DFT results

Compound & Symmetry & System & Method & Remark & Result \\
\hline
D019 Ti3Al & - & Ti-site Sr, 1/18 substitution & rev-vdW-DF2 & - & calculated HOMO-LUMO gap 0.000 eV \\
NiTeS & P3m1, #156 & free-standing 2D crystal, 4-layer & LDA & doubtful & vacuum work function 4.72 eV \\
yttrium scandium nitride (Y3Sc5N8) & Pm, #6 & - & AM05 & - & calculated HOMO-LUMO gap 0.041 eV \\
Ir2Ni & I4/mmm & (101) surface, 10.4 Å film & vdW-DF-cx & - & vacuum work function 4.85 eV \\
RbCdGeAs2 & P-1, #2 & neutral As vacancy (site 4 of 4), 40-atom simulation cell, with respect to the elemental phases & r²SCAN & - & formation enthalpy 1.75 eV \\
hafnium telluride (HfTe5) & Cmcm, #63 & Hf-site Bi, 1/6 substitution & rVV10 & doubtful & substitutional energy 2.91 eV \\
CoCNO2H5Cl2 & C2/c, #15 & neutral O vacancy, 48-atom simulation cell, with respect to the elemental phases & r²SCAN & doubtful: it includes the strain energy of another functional's geometry & formation enthalpy 4.17 eV \\
rubidium palladium fluoride (Rb2PdF6) & Fm-3m, #225 & (111)-oriented surface, 14.8-Å-thick slab & BEEF-vdW & doubtful: it includes the strain energy of another functional's geometry & surface energy σ 0.17 J/m2 \\
hafnium molybdenum oxide (HfMoO4) & Cmmm, #65 & - & r2SCAN+D3(BJ)-ATM & doubtful: the average over energy may be far from the value at the Fermi level itself, and can even change the other way & mean density of states in a window of roughly ±0.4 eV centred on EF 0.279 states/eV per atom \\
cadmium tin selenide (CdSn4Se5) & - & (001) thin film, thickness ≈ 15 Å, indexed as {100} in the underlying cubic cell & r²SCAN & - & mean density of states in a window of roughly ±0.2 eV centred on EF 0.111 states/eV per atom \\
K2NaCdF6 & I4/m & neutral F vacancy (2-fold site), 30-atom cell, from the pure elements & PET-MAD-S 1.6 (machine-learned potential) & - & formation enthalpy 1.18 eV \\
SnSSe & C2/c, #15 & free-standing 2D crystal, 2-layer & HSE06+D3 & - & energy of cleavage 0.22 J/m2 \\